formula; space group; system; functional; remark; γ_surf [J/m^2]
Au5Ag4Zn4; I4/m, no. 87; (110) facet, 7.1 Å thin film; HSE06; doubtful: it includes the strain energy of another functional's geometry; 0.97
RuNi5Al6; Cmmm, no. 65; (010) facet, 12.3 Å thin film; PET-OMat-S (machine-learned potential); -; 1.59
MgCrO3; R-3, no. 148; (10-11) facet, 8.2 Å thin film; HSE06; doubtful: it includes the strain energy of another functional's geometry; 0.91
Hf6CN2; P-31m, no. 162; (11-20) facet, 8.3 Å thin film; GGA-PBEsol; -; 2.71